Computed values

| formula | symmetry | system | method | remark | result |
|---|---|---|---|---|---|
| α-cristobalite SiO$_2$(101) with a single-silanol density of 4.9 nm⁻² | - | band of the Si-O stretch of OH bonded to Al and Si (one mode per cell) at the reacting site after the step O-SiMe3* + AlMe2(OiPr) → O-AlMe(OiPr)* + SiMe4 (earlier: SiMe3(NMe2) binds at O-H and loses NMe2 as HNMe2), cell area 1.6 nm² | GGA-PBEsol | not checked against measurements; the product may have lower forms; less sure, as it couples to atoms that were held; rough, from few k-points | in-plane IR intensity per cell (x + y) 220 km/mol |
| zinc-blende gallium(III) phosphide | - | $\mathrm{Sb_{Ga}}$, total magnetic moment 1 μB for q = +1 and 0 μB for q = 0 | HISS | - | ΔQ (+1/0) 4.07 amu^½ Å; max. atomic displacement, +1/0 0.26 Å |
| amorphous InGaZnO_x (In/Ga/Zn molar ratio 3/1/1) | - | Ga atom (with a share of the trapped electrons; neighbours O at 1.86, 1.93 and 1.93 Å; nearest metal Ga at 2.45 Å; 2.62 Å from the defect) at interstitial H (charge -1; as a hydroxyl; nearest metals Zn at 2.5 Å, In at 2.6 Å, In at 2.6 Å, Ga at 2.6 Å and In at 2.9 Å) | HSE06 on r2SCAN geometries | such values missed their lab check; a learned potential made the glass; metals trap two of the electrons, and in HSE06 such forms are almost never as stable as charge +1; includes a lasting rearrangement of the glass | ⁷¹Ga quadrupolar coupling constant C_Q -35.6 MHz; asymmetry η$_Q$ of the quadrupole coupling tensor 0.33 |
| 4H-SiC | P63mc | C on Si's site next to P on Si's site, 4H polytype, charge 0, spin 1/2, on the quasi-cubic site of Si and the quasi-cubic site of Si, about C1 symmetry, nucleus: Si with 4 C at 1.88 to 1.93 Å, 3.03 Å from the atom with the most spin | PBEsol on HSE06 geometries | this charge is never the stable one | N↑ − N↓ in the atom's Voronoi cell 0.017 electrons |
| a-ZrO$_2$ on a-Al$_2$O$_3$ | - | O atom (bonded to 1 H at 1.01 Å, 1 Al at 1.82 Å and 1 Zr at 2.41 Å; bonded to the added H; 1.0 Å into the amorphous Al2O3 from the interface) at interstitial H (charge +1; 1.8 Å into the amorphous Al2O3 from the interface) in a stack | r2SCAN ΔSCF on HSE06 geometries | atoms' shifts narrowly missed their lab check; one small model of the interface | O 1s binding energy shift with respect to the same atom without the defect 1.58 eV |
| Ag at the Σ9 (221)[1-10] symmetric tilt grain boundary in fcc Rh | - | one solute atom per 0.87 nm² | GGA-PBEsol | only its sign in r2SCAN was checked against measurements | solute-induced change in the work of separation per solute atom in the Rice-Wang model, lowest-energy site on either fracture surface (negative = embrittling) -1.14 eV |
| oxygen vacancy near the interface between amorphous Al$_2$O$_3$ and ZnO(11$\bar{2}$0) | - | 0.5 Å into the a-Al$_2$O$_3$ from interface 1 | r²SCAN | one site in one model; shallow levels aren't counted; a lower structure may be missing | stable charge state for E$_F$ from E$_V$ to E$_C$ in ZnO 2 e |
| monoclinic ZrO2 | P21/c | Ge on Zr's site next to Ti on Zr's site, charge -2, atom: Ge with 3 O at 1.92 to 2.02 Å, part of the defect | r2SCAN ΔSCF | such values missed their lab check | Ge 2p BE shift referenced to the germanium-on-zirconium defect with charge 0 -2.05 eV; Ge 2p initial-state CLS vs. Ge_Zr (q = 0) -2.00 eV; final-state contribution to the Ge 2p core-level shift relative to Ge on the Zr site in charge state 0 -0.05 eV |
| hafnia | Pca2$_1$ | $\mathrm{Ti_{Hf}}$, charge +1, spin 1/2, about C1 symmetry, nucleus: Hf with 7 O at 2.09 to 2.23 Å, 2.13 Å from the atom with the most spin | DD-PBE0 on HSE06 geometries | a lower, rearranged state exists; the electron may be partly the host's own | N↑ − N↓ in the atom's Voronoi cell -0.007 electrons |
| titanium aluminide | P4/mmm | cleavage along the (101) plane, CuAu-I type, split between planes spaced 1.42 Å apart, Ti and Al in the top layer of each half | r²SCAN | r2SCAN probably overstates the clean faces' magnetism | traction at a rigid opening displacement of 0.15 Å 12.1 GPa; traction at a rigid opening displacement of 0.3 Å 19.8 GPa; traction at a rigid opening displacement of 0.45 Å 22.2 GPa; traction at a rigid opening displacement of 0.6 Å 24.5 GPa; traction at a rigid opening displacement of 0.69 Å 24.9 GPa; traction at a rigid opening displacement of 0.8 Å 24.5 GPa |
| amorphous In-Zn oxide (In:Zn = 1:2) | - | Zn atom (bonded to 4 O; 2.38 Å from the defect) at interstitial H (charge +1; as a hydroxyl; nearest metals Zn at 2.3 Å, Zn at 2.4 Å, Zn at 2.6 Å, Zn at 2.6 Å and Zn at 2.6 Å) | LAK on r2SCAN geometries | such values missed their lab check; a learned potential made the glass; the sign means little, as η is near 1 | nuclear quadrupole coupling constant C_Q of ⁶⁷Zn 15.6 MHz |
| β-Si$_3$N$_4$(0001) slab with 6.0 NH$_2$ and 6.0 NH surface sites per nm² | - | reaction N-SiH2(NEt2)* + N2H4 → N-SiH2(NHNH2)* + HNEt2 (co-reactant's ligand exchange; following N-H* + SiH2(NEt2)2 → N-SiH2(NEt2)* + HNEt2; the grafted Si is bonded to one NH of the surface), 1.50 nm² supercell | HSE06-D3(BJ)//r2SCAN+rVV10 | r2SCAN+rVV10 missed its lab check on barriers | activation energy from the adsorbed state 1.48 eV; TS energy relative to isolated reactants 1.05 eV; reverse barrier from the adsorbed products 1.37 eV; overall barrier for reaction and desorption, taken as the largest uphill energy difference from any earlier to any later state 1.48 eV |